* monoclinic ZrO2 [P21/c], Li on Zr's site, charge -2, spin 1/2, about C1 symmetry, nucleus: O with 2 Zr at 2.17 to 2.23 Å and 1 Li at 2.18 Å, with the most spin: DD-PBE0 on HSE06 geometries (remark: this charge is never the stable one) ¹⁷O isotropic hyperfine coupling constant -37.8 MHz, ¹⁷O anisotropic hfi parameter (A∥ − a)/2 -128 MHz, e²qQ/h for ¹⁷O -15.5 MHz, spin-up minus spin-down electron count in the atom's Voronoi cell 0.884 electrons
* alpha-quartz SiO₂, Hf replacing Si next to P replacing Si, charge 0, spin 1/2, about C1 symmetry, nucleus: O with 1 Si at 1.63 Å, 1 P at 1.73 Å and 1 Hf at 2.82 Å, 1.73 Å from the atom with the most spin: r2SCAN on HSE06 geometries (remark: this charge is never the stable one; in a test radical the isotropic part was over 25% off the all-electron value) ¹⁷O isotropic hyperfine coupling constant -168 MHz, ¹⁷O anisotropic hfi parameter (A∥ − a)/2 -28.0 MHz
* HfZrO4 [Pc], Ag on Hf's site, polar orthorhombic phase, Hf and Zr in alternate (001) planes, charge +1, spin 1, about C1 symmetry, nucleus: O with 2 Hf at 2.13 to 2.30 Å, 2 Zr at 2.15 to 2.30 Å and 1 O at 2.35 Å, 2.35 Å from the atom with the most spin: hybrid DFT (HSE06) (remark: a lower, rearranged state exists) ¹⁷O isotropic hyperfine coupling constant -14.2 MHz, ¹⁷O anisotropic hfi parameter (A∥ − a)/2 -11.1 MHz, e²qQ/h for ¹⁷O 1.96 MHz, quadrupolar asymmetry parameter ηQ 0.84, spin-up minus spin-down electron count in the atom's Voronoi cell 0.128 electrons, s contribution to the site's PAW-sphere spin magnetisation 0.004 electrons
* rutile GeO2 [P42/mnm], Sb on Ge's site next to a vacancy of Ge, charge -2, spin 1/2, about C1 symmetry, nucleus: O with 3 Ge at 1.86 to 1.92 Å, 2.56 Å from the atom with the most spin: PBEsol on HSE06 geometries ¹⁷O isotropic hyperfine coupling constant -0.89 MHz, ¹⁷O anisotropic hfi parameter (A∥ − a)/2 -6.40 MHz, e²qQ/h for ¹⁷O 6.92 MHz, spin-up minus spin-down electron count in the atom's Voronoi cell 0.036 electrons
* cubic Y₂O₃ [Ia3̄, No. 206], Ge replacing Y next to Hf replacing Y, charge -1, spin 1/2, on the Y site with 6 O at a mean 2.28 Å and the Y site with 6 O at a mean 2.28 Å, about C1 symmetry, nucleus: O with 3 Y at 2.18 to 2.24 Å, 2.95 Å from the atom with the most spin: hybrid DFT (HSE06) ¹⁷O isotropic hyperfine coupling constant -9.85 MHz, ¹⁷O anisotropic hfi parameter (A∥ − a)/2 -2.73 MHz, e²qQ/h for ¹⁷O -0.94 MHz, quadrupolar asymmetry parameter ηQ 0.22, spin-up minus spin-down electron count in the atom's Voronoi cell 0.023 electrons, s contribution to the site's PAW-sphere spin magnetisation 0.001 electrons
* sapphire (Al₂O₃), Ca replacing Al next to Hf replacing Al, charge +1, spin 1/2, about C1 symmetry, nucleus: O with 3 Al at 1.86 to 1.94 Å, 1 O at 2.12 Å and 1 Ca at 2.13 Å, 2.12 Å from the atom with the most spin: DD-PBE0 on HSE06 geometries ¹⁷O isotropic hyperfine coupling constant -77.7 MHz, ¹⁷O anisotropic hfi parameter (A∥ − a)/2 -74.4 MHz, e²qQ/h for ¹⁷O -6.97 MHz, spin-up minus spin-down electron count in the atom's Voronoi cell 0.442 electrons
* MgO, Na replacing Mg next to Ti replacing Mg, charge -1, spin 1, about C2v symmetry, nucleus: O with 6 Mg at 2.10 to 2.11 Å, 4.72 Å from the atom with the most spin, mean of 4 alike: PBEsol on HSE06 geometries ¹⁷O isotropic hyperfine coupling constant -1.06 MHz, ¹⁷O anisotropic hfi parameter (A∥ − a)/2 -0.13 MHz, e²qQ/h for ¹⁷O 0.06 MHz, spin-up minus spin-down electron count in the atom's Voronoi cell 0.001 electrons
* anatase (TiO₂), vanadium replacing Ti, charge -1, spin 1, about C2v symmetry, nucleus: O with 1 V at 1.93 Å and 2 Ti at 1.94 to 1.95 Å, 1.93 Å from the atom with the most spin: r2SCAN on HSE06 geometries (remark: in a test radical the isotropic part was over 25% off the all-electron value) ¹⁷O isotropic hyperfine coupling constant 2.21 MHz, ¹⁷O anisotropic hfi parameter (A∥ − a)/2 -2.11 MHz
* β-Ga₂O₃, Fe replacing Ga next to Li replacing Ga, charge +1, spin 3, on the Ga site with 4 O at a mean 1.84 Å and the Ga site with 6 O at a mean 2.00 Å, about C1 symmetry, nucleus: O with 1 Fe at 1.71 Å, 1 Li at 1.96 Å and 1 Ga at 2.04 Å, 1.71 Å from the atom with the most spin: hybrid DFT (HSE06) ¹⁷O isotropic hyperfine coupling constant -5.26 MHz, ¹⁷O anisotropic hfi parameter (A∥ − a)/2 7.50 MHz, e²qQ/h for ¹⁷O -7.14 MHz, quadrupolar asymmetry parameter ηQ 0.38, spin-up minus spin-down electron count in the atom's Voronoi cell 0.096 electrons, s contribution to the site's PAW-sphere spin magnetisation 0.004 electrons
* ZnO, Pt replacing Zn, charge -1, spin 1/2, about Cs symmetry, nucleus: O with 3 Zn at 1.95 Å and 1 Pt at 2.29 Å, 2.29 Å from the atom with the most spin: r2SCAN on HSE06 geometries (remark: in a test radical the isotropic part was over 25% off the all-electron value) ¹⁷O isotropic hyperfine coupling constant -113 MHz, ¹⁷O anisotropic hfi parameter (A∥ − a)/2 -23.6 MHz
* monoclinic HfO2 [P21/c], F on O's site next to Lu on Hf's site, charge +1, spin 1/2, on the O site with 3 Hf at a mean 2.08 Å, about C1 symmetry, nucleus: O with 3 Hf at 2.04 to 2.16 Å, 2.83 Å from the atom with the most spin: DD-PBE0 on HSE06 geometries ¹⁷O isotropic hyperfine coupling constant -5.60 MHz, ¹⁷O anisotropic hfi parameter (A∥ − a)/2 -6.80 MHz, e²qQ/h for ¹⁷O -1.05 MHz, spin-up minus spin-down electron count in the atom's Voronoi cell 0.038 electrons
* HfSiO4 [I41/amd], Co on Hf's site, charge -1, spin 2, about C2v symmetry, nucleus: O with 1 Si at 1.63 Å, 1 Co at 2.07 Å and 1 Hf at 2.23 Å, 2.07 Å from the atom with the most spin, mean of 2 alike: DD-PBE0 on HSE06 geometries ¹⁷O isotropic hyperfine coupling constant -21.1 MHz, ¹⁷O anisotropic hfi parameter (A∥ − a)/2 -3.31 MHz, e²qQ/h for ¹⁷O -4.00 MHz, spin-up minus spin-down electron count in the atom's Voronoi cell 0.096 electrons
* rutile SnO2 [P42/mnm], In on Sn's site, charge 0, spin 1/2, about Cs symmetry, nucleus: O with 2 Sn at 2.15 to 2.17 Å and 1 In at 2.29 Å, with the most spin: r2SCAN on HSE06 geometries (remark: in a test radical the isotropic part was over 25% off the all-electron value) ¹⁷O isotropic hyperfine coupling constant -72.0 MHz, ¹⁷O anisotropic hfi parameter (A∥ − a)/2 -92.5 MHz
* cubic In₂O₃, Zn replacing In next to the F interstitial, charge -1, spin 1/2, on the In site with 6 O at a mean 2.18 Å, about C1 symmetry, nucleus: O with 1 Zn at 2.01 Å and 2 In at 2.20 to 2.27 Å, with the most spin: DD-PBE0 on HSE06 geometries ¹⁷O isotropic hyperfine coupling constant -51.0 MHz, ¹⁷O anisotropic hfi parameter (A∥ − a)/2 -130 MHz, e²qQ/h for ¹⁷O -13.5 MHz, spin-up minus spin-down electron count in the atom's Voronoi cell 0.867 electrons
* antiferrodistortive SrTiO₃, Re replacing Ti, charge +2, spin 1/2, about C1 symmetry, nucleus: O with 1 Re at 1.85 Å, 1 Ti at 2.16 Å and 2 Sr at 2.71 to 2.75 Å, 1.85 Å from the atom with the most spin: r2SCAN on HSE06 geometries (remark: some of the distortion may be the host's own; in a test radical the isotropic part was over 25% off the all-electron value) ¹⁷O isotropic hyperfine coupling constant 1.64 MHz, ¹⁷O anisotropic hfi parameter (A∥ − a)/2 -1.65 MHz